## H2* → 2 H* on Cp-precovered Mo(110) (2.3 Cp/nm²), surface cell area 1.75 nm²
RPBE//rev-vdW-DF2 results
reverse activation barrier from the separately adsorbed products: 1.02 eV
energy of the transition state relative to the gas-phase reactant: -0.06 eV